DFT results

Task: estimate the HSE06 hybrid DFT result for a (10-10) film of Y3Rh2Au3 (about 12 Å thick (on the ordered crystal's own axes), with Ru for the outermost Rh).
Answer: work function 3.46 eV

Q: What does HSE06 hybrid DFT give for Se-site As (site 2 of 3) in Cs2La2SSe3 in P3m1, No. 156 (16.7% As)?
A: The calculated widest gap near the Fermi level is 1.009 eV, the calculated gap between filled and empty levels is 0.000 eV, the net spin moment of the cell is 1 μB and the largest spin moment on one atom is 0.407 μB.

Task: estimate the r2SCAN+D4 result for a neutral Hg vacancy (site 4 of 5) in Hg5ZnTe6 in P3m1, No. 156 (48-atom cell, from the pure elements) (remark: doubtful: it includes the strain energy of another functional's geometry).
Answer: formation energy 1.47 eV

Q: What does WC give for the Ag2HgSiS3Se (010) surface in Cm, No. 8 (3.9 Å film)?
A: The ionization potential is 5.27 eV.